First-principles data

At the r2SCAN level, the (110) surface of SrGaBi (Pnma) (8.4 Å film) shows a workfunction of 3.42 eV.

According to PBEsol, the (101) surface of FePt4Pd (P4/mmm) (10.6 Å film) has a workfunction of 5.20 eV.

According to r2SCAN+SOC, the (11-20) surface of BaSrRhGe (R3m) (8.6 Å film) has a workfunction of 2.67 eV.

At the HSE06 level, the (110) face of Ce2Si7 (Cmmm, #65) (5.7 Å thick film) shows a workfunction of 3.86 eV.

According to HSEsol, the (100) surface of Pd3Sn (I4/mmm) (4.1 Å film) has a workfunction of 4.83 eV.

According to LDA, a (100) surface slab of BaAg2Ge2 (thickness ≈ 9 Å) has a workfunction of 3.65 eV.

At the PBEsol level, the (010) face of AgCuGeSe3 (Cc, #9) (6.0 Å thick film) (remark: doubtful) shows a workfunction of 5.24 eV.

According to r2SCAN+SOC, the (101) face of CaAu4Ag2 (I4/mmm, #139) (8.5 Å thick film) has a workfunction of 4.65 eV.

At the r2SCAN+D3(BJ) level, the (110) face of tetragonal germanium phosphide (I4mm, #107) (10.0 Å thick film) shows a workfunction of 4.31 eV.

According to r2SCAN, the (11-20) face of AgSnBi (R-3m, #166) (6.7 Å thick film) has a workfunction of 4.15 eV.

According to HISS, the (100) face of Ag2CuSnTe4 (I-42m, #121) (15.3 Å thick film) has a workfunction of 5.27 eV.

According to PBEsol, the (100) face of BaFeP (P4/nmm, #129) (17.1 Å thick film) has a workfunction of 2.77 eV.

According to r2SCAN, a (001) surface slab of Sr2PdIn2 (with a thickness of about 11 Å, orientation given in the ordered crystal's own axes) has a workfunction of 3.11 eV.

According to HSE06, the (100) face of W7Mo5 (C2/m, #12) (6.7 Å thick film) has a workfunction of 4.87 eV.

According to r2SCAN, a (11-20) surface slab of CaLa2Ir (approximately 8 Å thick, indexed in the ordered unit cell, with Ba on the outermost Ca sites) has a workfunction of 2.58 eV.

At the r2SCAN+SOC level, the (101) face of Zr4CoGa (P4/mcc, #124) (8.3 Å thick film) shows a workfunction of 3.60 eV.

At the HSE06 level, the (001) surface of Hf2Au8Zn (Immm) (12.7 Å film) shows a workfunction of 4.22 eV.

According to vdW-DF2, the (110) face of BaPdZnSb2 (P4/nmm, #129) (7.1 Å thick film) has a workfunction of 3.62 eV.

According to PBEsol, the (110) face of VAu3 (P4/nmm, #129) (6.6 Å thick film) has a workfunction of 5.05 eV.

At the PBEsol+D3(BJ) level, the (0001) face of tellurium (Te) (P3121, #152) (7.9 Å thick film) shows a workfunction of 4.73 eV. Experiment gives Te (A8, P3121) a work function of 4.73 eV (thermionic).

At the PBEsol level, the (10-10) surface of CaAuAl (P-62m) (6.2 Å film) shows a workfunction of 2.82 eV.

According to r2SCAN+D3(BJ), the (100) surface of NbAu (Cmme) (7.2 Å film) has a workfunction of 4.41 eV.

According to TASK, the (10-10) face of ScIrGa (P-62m, #189) (18.2 Å thick film) has a workfunction of 2.95 eV.

At the HSE12s level, the (10-10) surface of Ti2NiAl3 (P63/mmc) (4.4 Å film) (remark: doubtful) shows a workfunction of 4.24 eV.